DFT results

Within r²SCAN molecular dynamics, one impact of a neutral 5 eV F atom on clean Si(100)-p(2×2) with buckled dimers (normally incident, aimed 1.79 Å from a top-layer Si atom and 0.84 Å from one 1.4 Å deep, substrate temperature 0 K, depths relative to the highest substrate atom, negative above it) (remark: the total energy wasn't well conserved; one trajectory, not a mean) is found to have a substrate kinetic energy Ek at 1.2 fs of 0.00 eV, a substrate kinetic energy Ek at 9.1 fs of 0.01 eV, a substrate kinetic energy Ek at 16.6 fs of 0.06 eV, a substrate kinetic energy Ek at 23.6 fs of 0.17 eV, a substrate kinetic energy Ek at 30.6 fs of 0.13 eV and a substrate kinetic energy Ek at 32.9 fs of 0.34 eV. Within r²SCAN molecular dynamics, one impact of a neutral 14.3 eV Xe atom on adsorbate-free Pt(111) (45° off-normal incidence, aimed along a line 1.34 Å from one top-layer Pt atom and 1.03 Å from another, substrate temperature 0 K, depths relative to the highest substrate atom, negative above it) (remark: one trajectory, not a mean) is found to have a substrate kinetic energy Ek at 89.4 fs of 0.67 eV, a substrate kinetic energy Ek at 97 fs of 1.92 eV, a substrate kinetic energy Ek at 131.4 fs of 3.53 eV, a substrate kinetic energy Ek at 173.1 fs of 3.35 eV, a substrate kinetic energy Ek at 213 fs of 2.11 eV and a substrate kinetic energy Ek at 253.1 fs of 1.84 eV. Within r²SCAN molecular dynamics, one impact of a neutral 15 eV He atom on bare W(100) (incident along the normal, on a line that passes 1.21 Å from W at the top and 1.58 Å from W at the top, slab at 0 K, depths below the host's highest atom, negative above it) (remark: one trajectory, not a mean) is found to have a substrate kinetic energy Ek at 0.5 fs of 0.00 eV, a substrate kinetic energy Ek at 2.9 fs of 0.00 eV, a substrate kinetic energy Ek at 5.4 fs of 0.00 eV, a substrate kinetic energy Ek at 7.8 fs of 0.00 eV, a substrate kinetic energy Ek at 10.5 fs of 0.02 eV and a substrate kinetic energy Ek at 14 fs of 0.22 eV. One impact of a neutral 35 eV Ar atom on fluorinated monoclinic HfO2(-111), with 18.3 F per nm² (incident along the normal, on a line that passes 1.14 Å from F 1.0 Å above the top and 1.30 Å from Hf 0.5 Å below the top, slab at 0 K, depths below the host's highest atom, negative above it) was studied in r²SCAN molecular dynamics (remark: one trajectory, not a mean), where its substrate kinetic energy Ek at 188.7 fs equals 12.58 eV and its substrate kinetic energy Ek at 272 fs equals 9.35 eV. Within r²SCAN molecular dynamics, one impact of a neutral 25 eV Ar atom on rearranged form of amorphous SiO2 with F (incident along the normal, on a line that passes 0.81 Å from F at the top and 1.47 Å from Si 1.3 Å below the top, slab at 0 K, depths below the host's highest atom, negative above it) (remark: the total energy wasn't well conserved; one trajectory, not a mean; a learned potential made the glass) is found to have a substrate kinetic energy Ek at 564.2 fs of 3.96 eV. One impact of a neutral 42 eV Ar atom on (0001) plane of graphite (normal incidence, aimed 0.1 Å from the center of the widest gap in the top layer, impact parameters 1.32 and 1.36 Å to two top-layer C atoms, slab temperature 0 K, depth measured from the topmost host atom (negative above it)) was studied in r²SCAN molecular dynamics (remark: the total energy wasn't well conserved; one trajectory, not a mean), where its substrate kinetic energy Ek at 0.9 fs equals 0.00 eV, its substrate kinetic energy Ek at 5.5 fs equals 0.00 eV, its substrate kinetic energy Ek at 10.1 fs equals 0.06 eV, its substrate kinetic energy Ek at 15.2 fs equals 1.57 eV, its substrate kinetic energy Ek at 17.7 fs equals 4.08 eV and its substrate kinetic energy Ek at 24.9 fs equals 14.59 eV.